DFT results

compound & space group & method & bulk modulus [GPa] \\
\hline
Pd7Ta & Fm-3m & SevenNet-0 (machine-learned potential) & 187 \\
Al2Pt2LaMg & P-3m1 & PET-MAD-S 1.6 (machine-learned potential) & 81 \\
ordered Hg0.5Zn0.5S0.5Se0.5 & R3m & PET-MAD-S 1.6 (machine-learned potential) & 57 \\
PbLa2I2 & R-3m & PET-OMat-S+D3(BJ) (machine-learned potential) & 21 \\